DFT results

Ca4ZnIn3 (P4/mmm) | r2SCAN | imaginary part of the interband dielectric function at 3 eV 7.4 | imaginary part of the interband dielectric function at 5 eV 4.3
NbMn4Al (F-43m) | r2SCAN | imaginary part of the interband dielectric function at 3 eV 18 | imaginary part of the interband dielectric function at 5 eV 9.7
SrMg2Ga (Cmcm) | r2SCAN | imaginary part of the interband dielectric function at 3 eV 7.2 | imaginary part of the interband dielectric function at 5 eV 2.7
Y3Cu2In4 (C2/m) | r2SCAN | imaginary part of the interband dielectric function at 0.5 eV 34 | imaginary part of the interband dielectric function at 0.75 eV 21 | imaginary part of the interband dielectric function at 1 eV 32 | imaginary part of the interband dielectric function at 1.25 eV 31 | imaginary part of the interband dielectric function at 1.5 eV 24 | imaginary part of the interband dielectric function at 2 eV 14
Ti3W (P21/m) | r2SCAN | imaginary part of the interband dielectric function at 3 eV 16 | imaginary part of the interband dielectric function at 5 eV 11
Ba2Mg6Al3 (P-62m) | r2SCAN | imaginary part of the interband dielectric function at 0.5 eV 83 | imaginary part of the interband dielectric function at 0.75 eV 46 | imaginary part of the interband dielectric function at 1 eV 25 | imaginary part of the interband dielectric function at 1.25 eV 22 | imaginary part of the interband dielectric function at 1.5 eV 18 | imaginary part of the interband dielectric function at 2 eV 15
FeCo (Imma) | r2SCAN | imaginary part of the interband dielectric function at 0.5 eV 20 | imaginary part of the interband dielectric function at 0.75 eV 16 | imaginary part of the interband dielectric function at 1 eV 16 | imaginary part of the interband dielectric function at 1.25 eV 13 | imaginary part of the interband dielectric function at 1.5 eV 13 | imaginary part of the interband dielectric function at 2 eV 15
Hf2FeGa (P4/mmm) | r2SCAN | imaginary part of the interband dielectric function at 0.5 eV 44 | imaginary part of the interband dielectric function at 0.75 eV 36 | imaginary part of the interband dielectric function at 1 eV 31 | imaginary part of the interband dielectric function at 1.25 eV 26 | imaginary part of the interband dielectric function at 1.5 eV 21 | imaginary part of the interband dielectric function at 2 eV 22
Y2IrGa2 (C2/m) | r2SCAN | imaginary part of the interband dielectric function at 0.5 eV 46 | imaginary part of the interband dielectric function at 0.75 eV 39 | imaginary part of the interband dielectric function at 1 eV 28 | imaginary part of the interband dielectric function at 1.25 eV 26 | imaginary part of the interband dielectric function at 1.5 eV 20 | imaginary part of the interband dielectric function at 2 eV 16
Ti4Rh2N (Fd-3m) | r2SCAN | imaginary part of the interband dielectric function at 3 eV 27 | imaginary part of the interband dielectric function at 5 eV 11
TiMo2B2 (P4/mbm) | r2SCAN | imaginary part of the interband dielectric function at 0.5 eV 52 | imaginary part of the interband dielectric function at 0.75 eV 58 | imaginary part of the interband dielectric function at 1 eV 48 | imaginary part of the interband dielectric function at 1.25 eV 33 | imaginary part of the interband dielectric function at 1.5 eV 29 | imaginary part of the interband dielectric function at 2 eV 30
La4Pt5Au2 (P2/m) | r2SCAN | imaginary part of the interband dielectric function at 0.5 eV 55 | imaginary part of the interband dielectric function at 0.75 eV 39 | imaginary part of the interband dielectric function at 1 eV 27 | imaginary part of the interband dielectric function at 1.25 eV 22 | imaginary part of the interband dielectric function at 1.5 eV 17 | imaginary part of the interband dielectric function at 2 eV 10